Within RPBE, a (111) slab of NiIrGe2 in Pmn2_1 (slab: large) is found to have a RPBE ΔE_ads(*H) of -0.56 eV, a RPBE ΔE_ads(*S) of -1.271 eV and a RPBE adsorption energy difference E_ads(H) − E_ads(S) of 0.71 eV.